* S_Al at the Σ5 (210)[001] STGB in L1₂ Al3Sc, substituting for Al 2.9 Å from the boundary plane, one solute atom per 1.12 nm²: r2SCAN meta-GGA (remark: not checked against measurements) segregation energy from a substitutional site in bulk Al3Sc (negative if bound) -0.32 eV